Computed values

Task: estimate the RPBE//rev-vdW-DF2 result for the dissociation of adsorbed N2O into adsorbed NO and N on C2H5-precovered Ru(0001) (4.9 C2H5 per nm²) (surface cell area 1.02 nm²) (remark: the layer has a lower arrangement that the search missed; the layer rearranges into a higher form than its reference, and a lower one may exist; the search may have missed a lower arrangement of the layer).
Answer: transition-state energy relative to the separately adsorbed products 2.19 eV and transition-state energy relative to that on the clean surface, both referenced to the gas phase 0.42 eV

Q: What does r²SCAN on HSE06 geometries give for the Cu_{i}–Sn_{Si} complex in diamond cubic Si (charge 0, spin 1/2, about C2v symmetry, nucleus: Si with 4 Si at 2.34 to 2.36 Å, 4.77 Å from the atom with the most spin, mean of 2 alike) (remark: probably depends on the cell's size; the isotropic part lacks core polarization)?
A: The ²⁹Si a_iso is -51.8 MHz and the A_dip(²⁹Si) (A∥ = A_iso + 2A_dip) is -1.64 MHz.

Task: estimate the ωB97M-V/SMD//B3LYP-D4 result for Hf–O bond cleavage by F⁻ in the hafnium silicate cluster model HfF3-OSi(OH)3 in aqueous solution (3 additional explicit water molecules, 1 M etchant, pathway in which the metal first binds the incoming group) (remark: this method missed its lab check; includes the metal's uptake of water; the metal may hold too few waters; forms with a further bridge, which can be much lower, were left out).
Answer: ΔG‡ for Hf-O bond cleavage via TS3 measured from the separated reactants at 25 °C -70.8 kJ mol⁻¹

Q: What does ωB97M-V//ωB97X-D3(BJ) give for gaseous GaCl(hmds) (name: (bis(trimethylsilyl)amido)chlorogallium) (remark: not checked against measurements)?
A: The adiabatic EA is 2.67 eV.

Q: What does r²SCAN+rVV10 give for C-substituted o-Hf0.5Zr0.5O2 (Pca2₁, polar) with C on 1.56% of anion sites and compensating vacancies on 1.56% of O sites (zero pressure, single Hf16Zr16CO62 SQS realization, uniform (no nucleation or domain walls) switching through the tetragonal phase) (remark: this method missed its lab check; real films switch at far lower fields)?
A: The intrinsic coercive field for forward switching, from the steepest slope of the energy path is 10.5 MV/cm and the E_c,int from the path's maximum slope, backward direction is 8.9 MV/cm.

Q: What does r²SCAN+rVV10//rev-vdW-DF2 give for the reaction Co(EtCp)2(g) + H2(g) + 2 SiH4(g) → CoSi2(s) + 7 C2H4(g) (remark: this method missed its lab check, putting depositions too far uphill)?
A: The ΔE_el for the reaction is 0.38 eV, the reaction Gibbs energy at 200 °C with all gaseous species at partial pressures of 1 bar is -1.78 eV, the reaction Gibbs energy at 300 °C with all gaseous species at partial pressures of 1 bar is -2.31 eV and the reaction Gibbs energy at 400 °C with all gaseous species at partial pressures of 1 bar is -2.83 eV.

Q: What does HSE06+D3(BJ) give for W_Hf near the interface of monolayer WSe2 capped with amorphous HfO2 (distance to interface 1 = 2.7 Å, in a-HfO2, O coordination number 7) (remark: one site in one model)?
A: The total spin magnetic moment (q = -1) is 1 μ_B, the W–O bond length, the shortest bond of the W atom, in charge state -1 is 1.931 Å, the IAO charge of the W atom, charge state -1 is 1.29 e and the maximum on-site spin moment from Hirshfeld partitioning, on W, charge state -1 is 0.75 μ_B.

Task: estimate the RPBE ΔSCF on r²SCAN+rVV10 geometries result for a Ta atom (bonded to 5 F, and to O of the surface) of intact adsorbed TaF5 on Ir(111) surface with a 1/4 ML (2×2) oxygen overlayer in fcc hollow sites (adsorption density 0.98 nm⁻²) (remark: not checked against measurements; a bond of the surface opens; less sure for a transition metal in a compound).
Answer: XPS chemical shift of Ta 4f7/2 vs. Ta bonded to 5 F in TaF5(g) (adsorbate-free surface work function added) -4.55 eV

Q: What does r²SCAN ΔSCF on r²SCAN+rVV10 geometries give for an O atom (in C2F3O2; bonded to C, and to Zr of the surface; one of 2 alike) of reacted CF3COOH (split into C2F3O2 (on Zr) and H (on O)) on clean (-111) face of ZrO2 in the monoclinic phase (adsorption density 0.75 nm⁻²) (remark: its lab check passed, but had no case like this; other products may be lower)?
A: The O 1s core-level binding energy (CLBE, from the surface's pre-adsorption vacuum level, aligned to one measured peak) is 537.43 eV, the XPS chemical shift of O 1s from the substrate component is 2.28 eV, the O 1s initial-state shift vs. the substrate line is 1.00 eV and the final-state contribution to the O 1s core-level shift relative to the substrate peak is 1.28 eV.

Q: What does HSE give for Zr on Si's site next to interstitial Cu in α-quartz SiO2 (P3221) (charge +2, spin 1/2, about C1 symmetry, nucleus: O with 2 Si at 1.68 Å and 1 Cu at 1.92 Å, 1.92 Å from the atom with the most spin)?
A: The smallest-magnitude principal value of the ¹⁷O hyperfine tensor is -20.8 MHz, the intermediate-magnitude principal value of the ¹⁷O hyperfine tensor is -20.9 MHz, the largest-magnitude principal value of the ¹⁷O hyperfine tensor is -46.8 MHz and the core spin-polarisation contribution to A_iso(¹⁷O) is 5.82 MHz.

Task: estimate the ωB97M-V//r²SCAN+rVV10 result for the ligand transfer F* + SiHCl(CH3)2 → Cl* + SiHF(CH3)2, which hands Cl to a top Sc atom (originally bonded to 5 F) on fivefold site of ScF3(100) (1.62 nm² surface cell) (remark: not checked against measurements).
Answer: ΔE of the deepest bound state found vs. the separated reactants -1.67 eV and reaction energy from the strongest-bound state located to the separated products 1.28 eV

Q: What does HSE06 on r²SCAN geometries give for an O atom (bonded to 2 In and 2 Zn; 3.29 Å from the defect) at an O vacancy (charge 0; the missing O was bonded to 3 Zn; nearest metals Zn at 1.5 Å, Zn at 1.7 Å, Zn at 1.7 Å, Zn at 2.9 Å and Zn at 3.2 Å) in amorphous ternary oxide containing indium and zinc in a mole ratio of 1 to 2 (remark: such values missed their lab check; a learned potential made the glass)?
A: The ¹⁷O quadrupolar coupling constant C_Q is -2.33 MHz.

Q: What does RPBE//r²SCAN+rVV10 give for the reaction Mg(Me2amd)* + F* → Mg vacancy + MgF(Me2amd)(g) (Me2amd = N,N'-dimethylacetamidinate) at a top Mg atom (originally bonded to 5 F) on MgF2(110) (1.58 nm² cell) (remark: not checked against measurements)?
A: The E_des of the etch product is 3.13 eV.

Task: estimate the result of a mean-field microkinetic model on rev-vdW-DF2 (worse than guessing on published processes) for thermal ALD of NiAl on Al-terminated NiAl(100) from Ni(iPr-amd)2, then Al(N(CH3)2)3, then H2 (doses: 10 Pa for 2 s then 100 Pa for 10 s then 100 Pa for 10 s, with 5 s purges, iPr-amd: N,N'-diisopropylacetamidinate) (remark: this model missed its lab check; the model has no sink for the precursor's carbon, so any that stays limits growth; no growth of NiAl, with solid C favoured; that may be false, as this functional puts deposition too far uphill; the co-reactant alone keeps depositing its own metal; not yet steady).
Answer: net number of Al atoms deposited per unit area per cycle at 200 °C 0.81 atoms/nm² and net number of Ni atoms deposited per unit area per cycle at 200 °C 0.012 atoms/nm²

Q: What does a mean-field microkinetic model on rev-vdW-DF2 (worse than guessing on published processes) give for thermal ALD of CuAl on Al/Cu-terminated η2-CuAl(001) (axes b < c < a) from Cu(P(CH3)3)Cp, then Al(C2H5)3 (doses: 10 Pa for 2 s then 100 Pa for 10 s, with 5 s purges) (remark: this model missed its lab check; the precursor already loosens a ligand as it lands; the model has no sink for the precursor's carbon, so any that stays limits growth; no growth of CuAl, with solid C favoured; that may be false, as this functional puts deposition too far uphill; the co-reactant alone keeps depositing its own metal; a gap in growth may be false, as a full layer can jam in the model)?
A: The net number of Al atoms deposited per unit area per cycle at 200 °C is 0.00 atoms/nm² and the net number of Cu atoms deposited per unit area per cycle at 200 °C is 0.030 atoms/nm².

Task: estimate the harmonic transition-state theory on rev-vdW-DF2 result for AlCl2F(ads) → AlCl2(ads) + F(ads) on Al-terminated D023-ZrAl3(110) (remark: this method missed its lab check on barriers).
Answer: log10 of the forward rate constant in s⁻¹ at 200 °C 7.9, log10 of the forward rate constant in s⁻¹ at 300 °C 8.8, log10 of the forward rate constant in s⁻¹ at 400 °C 9.5, log10(k_rev/s⁻¹) at 300 °C, per site at unit coverages 10.5 and base-10 logarithm of the reactive sticking coefficient at 300 °C 0.0